DFT results

HgZnSe₂ [No. 186]
functional: r2SCAN meta-GGA
lowest optical phonon at the zone centre (negative if imaginary): 22.08 cm⁻¹

LaLuTa₂O₈ [No. 5]
functional: MACE-MPA-0+D3(BJ) (machine-learned potential)
lowest optical phonon at the zone centre (negative if imaginary): 94.24 cm⁻¹